DFT results

bare Ru(0001), reaction AcOH → OAc* + H* (by O-H scission; AcOH = acetic acid), 1.01 nm² cell / r2SCAN+rVV10 / O-H distance at the transition state (a bond that the reaction breaks) 1.25 Å / lower bound on the transition state's imaginary frequency 1081 cm-1 / zero-point correction to the transition-state energy (relative to the separated reactants) -0.19 eV